Simulation summary

With DFT-r2SCAN, we obtain for BaSn(AsO4)2 (space group C2/m) a density of states effective mass for electrons of 0.48 m₀, a N_c at 300 K of 8.3e+18 per cm³, an energy offset of the second conduction band from the first of 2.33 eV, an effective mass of holes of 2.6 m₀, a hole DOS effective mass of 3.4 m₀ and an effective density of states at the valence band edge at 300 K of 1.6e+20 per cm³.
Calculations on hexagonal CaCu₂In₃ (space group P6/mmm) with DFT-r2SCAN yield an unscreened free-carrier plasma energy ħω_p of 5.90 eV, a minimum Drude plasma frequency over polarization directions of 5.84 eV, a lowest plasmon frequency of 11.71 eV, a quasi-static Q_LSPR (−ε_1/ε_2) at 633 nm of 0.44, a solar absorptance of an opaque sample of 32 % and a visible light transmittance of a 10 nm film of 24 %.